Simulation summary

formula & case & method & remark & standard Gibbs free energy change at 25 °C [kJ/mol] \\
\hline
aqueous conversion of [Ga(SO3)(H2O)5]⁺ (octahedral, singlet, ligand bound by 1 O) to [Ga(SO3)(H2O)4]⁺ (octahedral, singlet, ligand bound by 2 O) & balanced by liquid water; ligand, in any protonation state: sulfite & ωB97M-V/SMD//B3LYP-D4 with no outer waters & not checked against measurements & 3.2 \\